Simulation summary

Crystal & Space group & System & Method & net magnetization [μ_B/atom] & experimental value \\
\hline
Fe-Ni compound Fe₄Ni & Fmmm & -1% (001) biaxial strain & DFT-PBEsol & 1.88 & unstrained Fe0.8Ni0.2 (alloy): saturation moment per atom 2.22 μB \\
BMn₄O₇ & P6₃ & - & PBE+U & 1.42 & - \\
GeRu₄Si & P6̄m2 & - & DFT-PBEsol & 0.25 & - \\
bismuth ruthenium iron oxide Bi₂RuFeO₆ & R3 & -3% (0001) biaxial strain & DFT-PBE & 0.40 & - \\
Fe3Mn2Ni & P4/mmm & - & WC & 1.47 & - \\
Co-Ni-Al compound CoNiAl₂ & P4/mmm & -1.2% (110) biaxial strain & LAK & 0.29 & - \\
chromium nitride CrN & I4/mmm & uniaxial [001] strain of +1% & r2SCAN+rVV10 & 0.00 & - \\
MnCu2S3O9 & P-1 & - & DFT-r2SCAN & 0.27 & - \\
Fe3Au3O8 & R32 & -3% biaxial strain in the (0001) plane, other dimensions held & DFT-PBEsol & 0.55 & - \\
La-Mn-Al compound La₁₆Mn₂Al₁₁ & P6̄2m & - & DFT-PBE & 0.22 & - \\
NiBr2 & - & sheet, +2% uniaxial strain in its plane, at right angles to a shortest lattice vector & DFT-PBEsol & 0.67 & - \\
Mo-Co compound MoCo & P6̄m2 & - & PW91 & 0.20 & - \\
V-Zr compound VZr & Pm3̄m & uniaxial [001] strain of +2.4% & DFT-PBE & 0.00 & - \\
vanadium tin sulfide VSnS₄ & P3̄m1 & uniaxial [11̄00] strain of +0.5% & optB88-vdW & 0.17 & - \\
chromium niobium nitride CrNbN₂ & R3̄m & under an applied pressure of 15 GPa & DFT-PBE & 0.43 & - \\
L12 FePd₃ & - & - & DFT-PBEsol & 1.08 & saturation moment per atom 1.09 μB (Cu3Au type, 0 K, ordered state) \\